DFT results

α-quartz silica, pair made of a nitrogen atom occupying an oxygen lattice site and a carbon atom occupying a silicon lattice site, charge state -1, C1 symmetry
functional: PBEsol at r2SCAN's lattice
remark: the structure may be metastable in r2SCAN
bond length C-N (at the defect): 1.328 Å

β-silicon nitride, pair made of a carbon atom occupying a silicon lattice site and a boron atom occupying a silicon lattice site, charge state 0, C1 symmetry
functional: RPBE at r2SCAN's lattice
bond length C-N (the shortest at the defect): 1.356 Å
mean distance from B to 3 N neighbours (for the defect's B): 1.574 Å